Calculated properties

We ran G0W0@ωB97X-D3(BJ)//ωB97X-D3(BJ) on gaseous SiO2 (name: silicon dioxide) and found that its binding energy of the occupied level numbered 1 from the HOMO, degenerate sets counted once is 12.8 eV, its binding energy of the occupied level numbered 2 from the HOMO, degenerate sets counted once is 14.0 eV, its binding energy of the occupied level numbered 3 from the HOMO, degenerate sets counted once is 14.1 eV and its binding energy of the occupied level numbered 4 from the HOMO, degenerate sets counted once is 16.2 eV.

When gaseous InFBr2 (name: dibromofluoroindium) is calculated with G0W0@ωB97X-D3(BJ)//ωB97X-D3(BJ), the binding energy of the occupied level numbered 1 from the HOMO, degenerate sets counted once is 11.4 eV.

We ran G0W0@ωB97X-D3(BJ)//ωB97X-D3(BJ) on gaseous SeO2F (name: fluorodioxoselenium) (remark: not checked against measurements) and found that its binding energy of the occupied level numbered 1 from the HOMO, degenerate sets counted once is 12.3 eV, its binding energy of the occupied level numbered 2 from the HOMO, degenerate sets counted once is 12.8 eV, its binding energy of the occupied level numbered 3 from the HOMO, degenerate sets counted once is 13.0 eV, its binding energy of the occupied level numbered 4 from the HOMO, degenerate sets counted once is 13.6 eV, its binding energy of the occupied level numbered 5 from the HOMO, degenerate sets counted once is 14.0 eV and its binding energy of the occupied level numbered 6 from the HOMO, degenerate sets counted once is 14.8 eV.

When gaseous CHF2Br (name: bromodifluoromethane) is calculated with G0W0@ωB97X-D3(BJ)//ωB97X-D3(BJ), the binding energy of the occupied level numbered 1 from the HOMO, degenerate sets counted once is 11.5 eV, the binding energy of the occupied level numbered 2 from the HOMO, degenerate sets counted once is 11.5 eV, the binding energy of the occupied level numbered 3 from the HOMO, degenerate sets counted once is 13.3 eV, the binding energy of the occupied level numbered 4 from the HOMO, degenerate sets counted once is 15.8 eV, the binding energy of the occupied level numbered 5 from the HOMO, degenerate sets counted once is 15.8 eV and the binding energy of the occupied level numbered 6 from the HOMO, degenerate sets counted once is 16.5 eV.

When gaseous SbCl2I (name: dichloroiodoantimony) is calculated with G0W0@ωB97X-D3(BJ)//ωB97X-D3(BJ), the binding energy of the occupied level numbered 1 from the HOMO, degenerate sets counted once is 10.0 eV.

We ran G0W0@ωB97X-D3(BJ)//ωB97X-D3(BJ) on gaseous WCp(CO)(NO) (name: carbonyl(cyclopentadienyl)(nitrosyl)tungsten) (remark: not checked against measurements; a ground state's spin is unsure) and found that its binding energy of the occupied level numbered 1 from the HOMO, degenerate sets counted once is 7.1 eV, its binding energy of the occupied level numbered 2 from the HOMO, degenerate sets counted once is 7.8 eV, its binding energy of the occupied level numbered 3 from the HOMO, degenerate sets counted once is 8.0 eV, its binding energy of the occupied level numbered 4 from the HOMO, degenerate sets counted once is 10.0 eV, its binding energy of the occupied level numbered 5 from the HOMO, degenerate sets counted once is 10.3 eV and its binding energy of the occupied level numbered 6 from the HOMO, degenerate sets counted once is 13.7 eV.

When gaseous c-C4F7 (name: heptafluorocyclobutyl radical) is calculated with G0W0@ωB97X-D3(BJ)//ωB97X-D3(BJ) (remark: not checked against measurements), the binding energy of the occupied level numbered 1 from the HOMO, degenerate sets counted once is 10.8 eV, the binding energy of the occupied level numbered 2 from the HOMO, degenerate sets counted once is 12.6 eV, the binding energy of the occupied level numbered 3 from the HOMO, degenerate sets counted once is 14.6 eV, the binding energy of the occupied level numbered 4 from the HOMO, degenerate sets counted once is 14.9 eV, the binding energy of the occupied level numbered 5 from the HOMO, degenerate sets counted once is 15.8 eV and the binding energy of the occupied level numbered 6 from the HOMO, degenerate sets counted once is 16.3 eV.

When gaseous ZrCp2Me2 (name: bis(cyclopentadienyl)dimethylzirconium) is calculated with G0W0@ωB97X-D3(BJ)//ωB97X-D3(BJ) (remark: not checked against measurements), the binding energy of the occupied level numbered 1 from the HOMO, degenerate sets counted once is 8.7 eV, the binding energy of the occupied level numbered 2 from the HOMO, degenerate sets counted once is 9.0 eV, the binding energy of the occupied level numbered 3 from the HOMO, degenerate sets counted once is 9.1 eV, the binding energy of the occupied level numbered 4 from the HOMO, degenerate sets counted once is 9.4 eV, the binding energy of the occupied level numbered 5 from the HOMO, degenerate sets counted once is 12.7 eV and the binding energy of the occupied level numbered 6 from the HOMO, degenerate sets counted once is 13.0 eV.

When gaseous Os(OH)4 (name: tetrahydroxoosmium) is calculated with G0W0@ωB97X-D3(BJ)//ωB97X-D3(BJ) (remark: not checked against measurements; a ground state's spin is unsure), the binding energy of the occupied level numbered 1 from the HOMO, degenerate sets counted once is 8.8 eV, the binding energy of the occupied level numbered 2 from the HOMO, degenerate sets counted once is 9.2 eV, the binding energy of the occupied level numbered 3 from the HOMO, degenerate sets counted once is 9.9 eV, the binding energy of the occupied level numbered 4 from the HOMO, degenerate sets counted once is 10.9 eV, the binding energy of the occupied level numbered 5 from the HOMO, degenerate sets counted once is 11.8 eV and the binding energy of the occupied level numbered 6 from the HOMO, degenerate sets counted once is 12.0 eV.

When gaseous CH2OMe (name: methoxymethyl radical) is calculated with G0W0@ωB97X-D3(BJ)//ωB97X-D3(BJ) (remark: not checked against measurements), the binding energy of the occupied level numbered 1 from the HOMO, degenerate sets counted once is 7.7 eV, the binding energy of the occupied level numbered 2 from the HOMO, degenerate sets counted once is 11.8 eV, the binding energy of the occupied level numbered 3 from the HOMO, degenerate sets counted once is 12.6 eV, the binding energy of the occupied level numbered 4 from the HOMO, degenerate sets counted once is 13.0 eV, the binding energy of the occupied level numbered 5 from the HOMO, degenerate sets counted once is 14.3 eV and the binding energy of the occupied level numbered 6 from the HOMO, degenerate sets counted once is 16.1 eV.

When gaseous SnMe3(NSi2H6) (name: (disilylamido)trimethyltin) is calculated with G0W0@ωB97X-D3(BJ)//ωB97X-D3(BJ), the binding energy of the occupied level numbered 1 from the HOMO, degenerate sets counted once is 9.3 eV.

We ran G0W0@ωB97X-D3(BJ)//ωB97X-D3(BJ) on gaseous AlCl2(OMe) (name: dichloro(methoxo)aluminium) and found that its binding energy of the occupied level numbered 1 from the HOMO, degenerate sets counted once is 11.6 eV.

We ran G0W0@ωB97X-D3(BJ)//ωB97X-D3(BJ) on gaseous Ga(CH2Ph)Cl2 (name: (benzyl)dichlorogallium) and found that its binding energy of the occupied level numbered 1 from the HOMO, degenerate sets counted once is 8.9 eV.

When gaseous Te(NH2)(OtBu) (name: amido(tert-butoxo)tellurium) is calculated with G0W0@ωB97X-D3(BJ)//ωB97X-D3(BJ), the binding energy of the occupied level numbered 1 from the HOMO, degenerate sets counted once is 7.9 eV.

We ran G0W0@ωB97X-D3(BJ)//ωB97X-D3(BJ) on gaseous Et2S (name: diethyl sulfide) and found that its binding energy of the occupied level numbered 1 from the HOMO, degenerate sets counted once is 8.6 eV, its binding energy of the occupied level numbered 2 from the HOMO, degenerate sets counted once is 10.9 eV, its binding energy of the occupied level numbered 3 from the HOMO, degenerate sets counted once is 12.0 eV, its binding energy of the occupied level numbered 4 from the HOMO, degenerate sets counted once is 12.9 eV, its binding energy of the occupied level numbered 5 from the HOMO, degenerate sets counted once is 13.2 eV and its binding energy of the occupied level numbered 6 from the HOMO, degenerate sets counted once is 13.5 eV.

We ran G0W0@ωB97X-D3(BJ)//ωB97X-D3(BJ) on gaseous MoCp2(OH) (name: bis(cyclopentadienyl)(hydroxo)molybdenum) (remark: not checked against measurements) and found that its binding energy of the occupied level numbered 1 from the HOMO, degenerate sets counted once is 5.7 eV, its binding energy of the occupied level numbered 2 from the HOMO, degenerate sets counted once is 5.9 eV, its binding energy of the occupied level numbered 3 from the HOMO, degenerate sets counted once is 6.3 eV, its binding energy of the occupied level numbered 4 from the HOMO, degenerate sets counted once is 8.9 eV, its binding energy of the occupied level numbered 5 from the HOMO, degenerate sets counted once is 9.1 eV and its binding energy of the occupied level numbered 6 from the HOMO, degenerate sets counted once is 9.5 eV.

We ran G0W0@ωB97X-D3(BJ)//ωB97X-D3(BJ) on gaseous C2HF3 (name: trifluoroethylene) and found that its binding energy of the occupied level numbered 1 from the HOMO, degenerate sets counted once is 10.5 eV, its binding energy of the occupied level numbered 2 from the HOMO, degenerate sets counted once is 14.9 eV, its binding energy of the occupied level numbered 3 from the HOMO, degenerate sets counted once is 16.2 eV, its binding energy of the occupied level numbered 4 from the HOMO, degenerate sets counted once is 16.8 eV, its binding energy of the occupied level numbered 5 from the HOMO, degenerate sets counted once is 16.9 eV and its binding energy of the occupied level numbered 6 from the HOMO, degenerate sets counted once is 18.2 eV.

We ran G0W0@ωB97X-D3(BJ)//ωB97X-D3(BJ) on gaseous CrO2(OH)2 (name: dihydroxodioxochromium) (remark: not checked against measurements) and found that its binding energy of the occupied level numbered 1 from the HOMO, degenerate sets counted once is 12.0 eV, its binding energy of the occupied level numbered 2 from the HOMO, degenerate sets counted once is 13.0 eV, its binding energy of the occupied level numbered 3 from the HOMO, degenerate sets counted once is 13.2 eV, its binding energy of the occupied level numbered 4 from the HOMO, degenerate sets counted once is 14.4 eV, its binding energy of the occupied level numbered 5 from the HOMO, degenerate sets counted once is 14.8 eV and its binding energy of the occupied level numbered 6 from the HOMO, degenerate sets counted once is 15.3 eV.

We ran G0W0@ωB97X-D3(BJ)//ωB97X-D3(BJ) on gaseous WCpH (name: (cyclopentadienyl)hydridotungsten) (remark: not checked against measurements) and found that its binding energy of the occupied level numbered 1 from the HOMO, degenerate sets counted once is 6.1 eV, its binding energy of the occupied level numbered 2 from the HOMO, degenerate sets counted once is 7.1 eV, its binding energy of the occupied level numbered 3 from the HOMO, degenerate sets counted once is 7.2 eV, its binding energy of the occupied level numbered 4 from the HOMO, degenerate sets counted once is 9.9 eV, its binding energy of the occupied level numbered 5 from the HOMO, degenerate sets counted once is 10.1 eV and its binding energy of the occupied level numbered 6 from the HOMO, degenerate sets counted once is 10.3 eV.

We ran G0W0@ωB97X-D3(BJ)//ωB97X-D3(BJ) on gaseous InH(NH2) (name: amidohydridoindium) (remark: not checked against measurements) and found that its binding energy of the occupied level numbered 1 from the HOMO, degenerate sets counted once is 7.8 eV, its binding energy of the occupied level numbered 2 from the HOMO, degenerate sets counted once is 9.3 eV, its binding energy of the occupied level numbered 3 from the HOMO, degenerate sets counted once is 10.9 eV, its binding energy of the occupied level numbered 4 from the HOMO, degenerate sets counted once is 11.6 eV, its binding energy of the occupied level numbered 5 from the HOMO, degenerate sets counted once is 13.8 eV and its binding energy of the occupied level numbered 6 from the HOMO, degenerate sets counted once is 14.4 eV.

When gaseous MoH4 (name: molybdenum tetrahydride) is calculated with G0W0@ωB97X-D3(BJ)//ωB97X-D3(BJ) (remark: not checked against measurements), the binding energy of the occupied level numbered 1 from the HOMO, degenerate sets counted once is 9.5 eV, the binding energy of the occupied level numbered 2 from the HOMO, degenerate sets counted once is 11.6 eV, the binding energy of the occupied level numbered 3 from the HOMO, degenerate sets counted once is 11.9 eV and the binding energy of the occupied level numbered 4 from the HOMO, degenerate sets counted once is 12.2 eV.

We ran G0W0@ωB97X-D3(BJ)//ωB97X-D3(BJ) on gaseous ZnFBr (name: bromofluorozinc) and found that its binding energy of the occupied level numbered 1 from the HOMO, degenerate sets counted once is 11.4 eV.

We ran G0W0@ωB97X-D3(BJ)//ωB97X-D3(BJ) on gaseous ScCl3(PH3) (name: trichloro(phosphine)scandium) (remark: not checked against measurements) and found that its binding energy of the occupied level numbered 1 from the HOMO, degenerate sets counted once is 11.3 eV, its binding energy of the occupied level numbered 2 from the HOMO, degenerate sets counted once is 11.7 eV, its binding energy of the occupied level numbered 3 from the HOMO, degenerate sets counted once is 12.3 eV, its binding energy of the occupied level numbered 4 from the HOMO, degenerate sets counted once is 12.5 eV, its binding energy of the occupied level numbered 5 from the HOMO, degenerate sets counted once is 13.2 eV and its binding energy of the occupied level numbered 6 from the HOMO, degenerate sets counted once is 15.7 eV.

When gaseous TMDSO (name: 1,1,3,3-tetramethyldisiloxane) is calculated with G0W0@ωB97X-D3(BJ)//ωB97X-D3(BJ), the binding energy of the occupied level numbered 1 from the HOMO, degenerate sets counted once is 10.5 eV, the binding energy of the occupied level numbered 2 from the HOMO, degenerate sets counted once is 10.8 eV, the binding energy of the occupied level numbered 3 from the HOMO, degenerate sets counted once is 11.3 eV, the binding energy of the occupied level numbered 4 from the HOMO, degenerate sets counted once is 11.5 eV, the binding energy of the occupied level numbered 5 from the HOMO, degenerate sets counted once is 13.1 eV and the binding energy of the occupied level numbered 6 from the HOMO, degenerate sets counted once is 13.4 eV.